CuInS2 (space group Pmc21), temperature: 300 by hybrid DFT (HSE06) -> lattice thermal conductivity in its best direction at 300 K by the Boltzmann equation in HSE06 9.62 W/(m K), mean lattice thermal conductivity with one isotope of each element at 300 K by the Boltzmann equation in HSE06 8.80 W/(m K), share of the heat-carrying phonons' scattering that is by four-phonon collisions in HSE06 at 300 K 21 %, free path beyond which half of the heat is carried at 300 K by the Boltzmann equation in HSE06 250.2 nm, lattice thermal conductivity along a at 300 K by the Boltzmann equation in HSE06 9.62 W/(m K), lattice thermal conductivity along b at 300 K by the Boltzmann equation in HSE06 7.43 W/(m K) [experiment: CuInS2 (chalcopyrite, I-42d): thermal conductivity = 0.037 W/(cm K)]
ordered Mg0.5Zn0.5S (space group I-42d), temperature: 300 by hybrid DFT (HSE06) -> lattice thermal conductivity in its best direction at 300 K by the Boltzmann equation in HSE06 15.57 W/(m K), mean lattice thermal conductivity with one isotope of each element at 300 K by the Boltzmann equation in HSE06 15.30 W/(m K), share of the heat-carrying phonons' scattering that is by four-phonon collisions at 300 K by the Boltzmann equation in HSE06 8.4 %, free path beyond which half of the heat is carried at 300 K by the Boltzmann equation in HSE06 190.1 nm, lattice thermal conductivity along a at 300 K by the Boltzmann equation in HSE06 14.39 W/(m K), lattice thermal conductivity along b at 300 K by the Boltzmann equation in HSE06 14.39 W/(m K)
F3MoO (space group Imm2), temperature: 300 by HSE06+D3 (remark: without scattering by spins) -> lattice thermal conductivity in its best direction at 300 K by the Boltzmann equation in HSE06 6.55 W/(m K), mean lattice thermal conductivity with one isotope of each element at 300 K by the Boltzmann equation in HSE06 3.26 W/(m K), lattice thermal conductivity along a at 300 K by the Boltzmann equation in HSE06 6.55 W/(m K), lattice thermal conductivity along b at 300 K by the Boltzmann equation in HSE06 1.59 W/(m K), lattice thermal conductivity along c at 300 K by the Boltzmann equation in HSE06 1.59 W/(m K)
anatase-type O2Sn, temperature: 300, grain: 20 by hybrid DFT (HSE06) -> lattice thermal conductivity in its best direction at 300 K by the Boltzmann equation in HSE06 28.75 W/(m K), mean lattice thermal conductivity with one isotope of each element at 300 K by the Boltzmann equation in HSE06 26.28 W/(m K), share of the heat-carrying phonons' scattering that is by four-phonon collisions at 300 K by the Boltzmann equation in HSE06 5.3 %, free path beyond which half of the heat is carried at 300 K by the Boltzmann equation in HSE06 56.9 nm, lattice thermal conductivity along a at 300 K by the Boltzmann equation in HSE06 28.75 W/(m K), lattice thermal conductivity along b at 300 K by the Boltzmann equation in HSE06 28.75 W/(m K) [experiment: O2Sn (rutile, P42/mnm): thermal conductivity = 55 W/(m K) (in the basal plane)]